Formula, Symmetry, System, Method, Result
Cu2NbN2Br, No. 187, -, PBE, calculated energy band gap 0.00 eV
MgZn4O5, No. 156, "under uniaxial strain of +3% in the [1-100] direction, other dimensions fixed", PBEsol, "harmonic mean of the directional hole effective masses 0.646 m₀; strain energy 6.317 meV per atom; uniaxial stress (+ tensile, − compressive) 5.910 GPa"